Calculated properties

Crystal & Symmetry & Case & Method & Remark & Result \\
\hline
[Ru(C$_6$H$_6$O$_7$)(H$_2$O)$_4$]⁺ cation in water & - & octahedral, doublet, ligand bound by 1 alcohol O and 1 carboxyl O, protonated at carboxyl O ×2; ligand, in any protonation state: citrate & ωB97M-V/SMD//B3LYP-D4 with no outer waters & - & highest occupied orbital eigenvalue ε$_H$ -9.114 eV; LUMO level (possibly a diffuse orbital) -0.525 eV; Gibbs energy of solvation in a continuum solvent -402.1 kJ/mol; magnitude of the dipole moment with the center of mass as origin 17.65 D \\
amorphous HfO2 with 6.7 OH per nm² & - & F atom (bonded to C; one of 5 alike) of intact adsorbed hexafluoroacetylacetone (enol), coverage 0.84 per nm² & PBEsol ΔSCF on r2SCAN+rVV10 geometries & its lab check passed, but had no case like this; one small patch, and a learned potential made the glass; at best metastable, as a reacted form is lower; a bond of the surface opens & F 1s core ionization energy (relative to the vacuum level of the surface with no adsorbate, calibrated using one experimental peak) 692.88 eV \\
alpha-Ga2O3 & R-3c & P on O's site, charge -1, no free-carrier scattering, 1e20 defects/cm³, averaged over directions & PBEsol (partly with r2SCAN force constants) + T-matrix and Boltzmann transport & the same calculation in r2SCAN missed its lab check on dopants that give free carriers; the defect's scattering is probably a little low & reduction in lattice thermal conductivity at room temperature 21 %; increase in inverse thermal conductivity at room temperature 17 m K/kW \\
pristine p(2×2)-reconstructed Si(100) with buckled dimers & - & O atom (bonded to C and Si, and to Si of the surface) of intact adsorbed SiMe3(OMe), surface coverage 0.85 nm⁻² & HSE06 ΔSCF on r2SCAN+rVV10 geometries & not checked against measurements; at best metastable, as a reacted form is lower & core-level O 1s binding-energy shift (relative to O bonded to C and Si in gaseous SiMe3(OMe)) 1.33 eV \\
amorphous InGaZnO4 & - & O atom (neighbours Zn at 1.90 Å (which has 5 O), In at 2.04 Å (5 O), In at 2.19 Å (6 O)), defect-free, quenched sample 2, 1 eV broadening, energy scale calibrated to ZnO's measured peak & LAK with a full core hole on r2SCAN geometries & not checked against measurements; a learned potential made the glass & oxygen K-edge photoabsorption cross section at peak 1 of 3 0.97 Mb; O K-edge absorption cross section at the 2nd of 3 peaks 0.58 Mb; photoabsorption cross-section σ at the 3rd of 3 O K-edge peaks 0.68 Mb \\
gas-phase DEA reaction GeF$_3$Br + e⁻ → GeF$_2$Br⁻ + F & - & - & ωB97M-V//ωB97X-D3(BJ) & not checked against measurements & thermodynamic threshold (T = 0 K) 1.26 eV \\
acac-release step BHOC(CH$_3$)(CHC(CH$_3$)(O))* ⟶ acac* + BH* at the Ru(10$\bar{1}$1) surface & - & acac: acetylacetonate & rev-vdW-DF2 & a lower path, on which other bonds change too, may exist; the barrier may be too low, as DFT didn't follow the whole path & breaking B-O bond distance at the TS 2.08 Å; absolute value of the transition-state imaginary frequency, frozen slab 132 1/cm; net adsorbate charge at the transition state from Bader analysis -1.01 e; zero-point energy correction to the forward activation energy -0.05 eV \\
gaseous GeCl3(dmp) & - & name: trichloro(3-dimethylaminopropyl)germane & ωB97X-D3(BJ) & - & shortest distance from the central germanium atom to a ligand chlorine atom 2.134 Å; maximum centre-to-ligand Ge–Cl distance 2.167 Å; distance between the central Ge atom and a coordinating C atom 1.939 Å; Ge–N distance 2.878 Å; smallest carbon–germanium–chlorine angle 102 °; largest C–Ge–Cl bond angle 119 ° \\
B19 PtMo & - & single-crystalline, (001) top surface, I ∥ [010], specularity parameter p = 0 at all surfaces & r2SCAN + a Boltzmann size-effect model & not checked against measurements; its bulk resistivity comes from a calculation that missed its lab check & thin-film resistivity at 295 K and 5 nm thickness 16.9 micro-ohm cm; thin-film resistivity at 295 K and 10 nm thickness 15.4 micro-ohm cm; thin-film resistivity at 295 K and 20 nm thickness 14.5 micro-ohm cm \\
decomposition of adsorbed CCHCC to adsorbed CCHC and adsorbed atomic carbon on the Rh(211) surface & - & - & harmonic transition-state theory on r2SCAN+rVV10//rev-vdW-DF2 & the same calculation in rev-vdW-DF2 missed its lab check on barriers; the slab's lower magnetic state isn't used & log₁₀ of the forward rate constant k$_f$ (s⁻¹) at 200 °C 3.6; log₁₀ of the forward rate constant k$_f$ (s⁻¹) at 300 °C 5.3; log₁₀ of the forward rate constant k$_f$ (s⁻¹) at 400 °C 6.5; log10 of the site-normalized backward rate constant in s⁻¹ at unit coverages, 300 °C -1.3 \\
the gas-phase dissociative electron attachment e⁻ + AlH2Cl → AlHCl⁻ + H & - & - & CCSD(T)//ωB97X-D3(BJ) & not checked against measurements & thermodynamic threshold (T = 0 K) 1.96 eV \\
initially uncovered monoclinic-phase ZrO$_2$ ($\bar{1}$11) facet following adsorption of 5.3 HCl per square nanometre & - & reaction HCl(g) → HCl(surface, split or whole), 1.33 nm² supercell & RPBE//r2SCAN+rVV10 & not checked against measurements; a rebuilt layer, which a real surface needn't reach & average ΔE of reaction over the coverage range from zero to the present coverage -0.86 eV; coverage-averaged reaction energy, 3.0 nm⁻² → this coverage -0.67 eV \\
amorphous indium gallium oxide with an atomic In:Ga ratio of 3:1 & - & O atom (bonded to 2 In and 2 Ga; to 2 In and 1 Ga without the defect; 2.92 Å from the defect) at an O vacancy holding one H (charge +1; as H on metal; the missing O was bonded to 3 In and 1 Ga; nearest metals Ga at 1.7 Å, In at 2.2 Å, In at 2.5 Å, Ga at 3.3 Å and In at 3.4 Å) & DFT (r2SCAN) & such values missed their lab check; a learned potential made the glass & oxygen-17 quadrupolar coupling C_Q 2.71 MHz; asymmetry η$_Q$ of the quadrupole coupling tensor 0.59 \\
CHCHC adsorbed on Co/Si-terminated CoSi(100) precovered with 16.2 Si per nm² & - & 1.17 nm² cell & RPBE//rev-vdW-DF2 & the same calculation in rev-vdW-DF2 missed its lab check on clean surfaces; the surface itself rearranges; the layer rearranges into a lower form than its reference; the layer is metastable & energy of formation from CH$_4$(g) and H$_2$(g) 3.76 eV; weakening of adsorption relative to the clean surface (positive if weaker) -0.94 eV \\
one Cl atom replacing one O atom in amorphous In-Ga-Zn oxide (In:Ga:Zn atomic ratio 2:3:1) & - & O site, original bond lengths Ga–O 1.86 Å, Zn–O 2.05 Å, In–O 2.10 and 2.30 Å & HISS & a learned potential made the glass; not checked against measurements; one site in one model & incorporation energy of ½Cl$_2$ into the O vacancy (initial charge 0, final charge +1, Fermi energy at the CBM, negative if exothermic) -0.90 eV; incorporation energy of ½Cl$_2$ into the O vacancy (initial charge +2, final charge +1, Fermi energy at the CBM, negative if exothermic) -0.82 eV \\
a-In-Ga-Zn-O with an In:Ga:Zn atomic ratio of 2:1:3 & - & - & DFT (r2SCAN) & a learned potential made the glass & share of linked metal-oxygen polyhedra that share a corner 82 %; share of linked metal-oxygen polyhedra that share an edge 18 %; share of linked metal-oxygen polyhedra that share a face 0 % \\
amorphous indium gallium oxide with an atomic In:Ga ratio of 1:5 & - & O atom (bonded to 1 In and 2 Ga; 2.74 Å from the defect) at interstitial H (charge -1; as H on metal; nearest metals Ga at 1.6 Å, Ga at 2.6 Å, Ga at 3.1 Å, Ga at 3.2 Å and Ga at 3.3 Å) & HSE06 on r2SCAN geometries & such values missed their lab check; a learned potential made the glass; usually not the lowest form at this charge & oxygen-17 quadrupolar coupling C_Q 4.65 MHz \\
amorphous Al$_2$O$_3$ surface bearing 7.2 OH groups per nm² & - & reaction C2H5O* + H2 → C2H6O + H* at a full inhibitor layer of iodoethane (bound by EtI + H* → C2H5* + HI; 4.5 per nm²), surface cell area 1.11 nm² & HSE06-D3(BJ)//r2SCAN+rVV10 & r2SCAN+rVV10 missed its lab check on layers' densities and losses; one patch of a glass that a learned potential made; the slab has a lower form & reaction energy from the separated reactants to the adsorbed products 1.42 eV; ΔE$_{rxn}$ (separated reactants → separated products) 1.97 eV; by-product desorption energy 0.55 eV \\
4H-SiC(0001), with one OH on each top Si atom & - & F atom (bonded to Hf; accepting an H bond from O; one of 3 alike) of intact adsorbed HfF4, coverage 1.02 per nm² & PBEsol ΔSCF on r2SCAN+rVV10 geometries & its lab check passed, but had no case like this; an idealized termination & F 1s core ionization energy (relative to the vacuum level of the surface with no adsorbate, calibrated using one experimental peak) 689.23 eV \\
amorphous indium gallium zinc oxide with an atomic ratio of In:Ga:Zn = 5:1:3 & - & O atom (bonded to 3 In and 1 Ga at 1.85 to 2.41 Å), defect-free, melt-quenched sample 4 & DFT (r2SCAN) & such values missed their lab check; a learned potential made the glass & oxygen-17 quadrupolar coupling C_Q -2.73 MHz; asymmetry η$_Q$ of the quadrupole coupling tensor 0.75 \\
H/GaN(000$\bar{1}$) & - & reaction GaH(g) + H* → GaH2* (insertion in a surface bond) at a surface N atom, three-quarters of the surface atoms H-terminated, A = 1.05 nm² per cell & transition-state theory on HSE06-D3(BJ)//r2SCAN+rVV10 & not checked against measurements & decadic logarithm of the rate per available site in 1/s, from the gas phase over the barrier, at 1 Torr and 700 °C 4.5; decadic logarithm of the rate per available site in 1/s, from the gas phase over the barrier, at 1 Torr and 900 °C 4.3; decadic logarithm of the rate per available site in 1/s, from the gas phase over the barrier, at 1 Torr and 1100 °C 4.2; log10 k (s⁻¹) for barrier crossing from the adsorbed state, 700 °C 6.3; log10 k (s⁻¹) for barrier crossing from the adsorbed state, 900 °C 7.5; log10 k (s⁻¹) for barrier crossing from the adsorbed state, 1100 °C 8.4 \\
splitting of Si(CH$_3$)(OH)$_2$–OSi(OH)$_3$ (a cluster mimicking low-k organosilica) at the Si–O bond by HF$_2$⁻ under aqueous conditions & - & 3 additional explicit H₂O, etchant at 1 mol L⁻¹, associative reaction path & LC-ωPBE-D3(BJ)/SMD//B3LYP-D4 & this method missed its lab check; the change with temperature is unreliable & log₁₀(k$_{TST}$/s⁻¹) per bond (80 °C, [etchant] = 1 M) 3.0 \\
the reaction Ti(HF)NF* → TiNF* + HF* on N/Ti-terminated TiN(100) & - & - & harmonic transition-state theory on RPBE//rev-vdW-DF2 & freeing the products takes more than this barrier; a reactant or product has no intact minimum & log₁₀ of the forward rate constant k$_f$ (s⁻¹) at 200 °C 9.8; log₁₀ of the forward rate constant k$_f$ (s⁻¹) at 300 °C 10.3; log₁₀ of the forward rate constant k$_f$ (s⁻¹) at 400 °C 10.7 \\
C at the asymmetric 31° grain boundary (-5 -3 4)/(-3 2 1) in θ-CuAl2 & - & lowest-energy structure located, 3.63 solutes per nm² & DFT (r2SCAN) & not checked against measurements; the solute changed the boundary's structure; a lower structure may exist & ⟨E$_{seg}$⟩ per solute atom (from its most stable bulk CuAl$_2$ site, negative if bound) -0.66 eV \\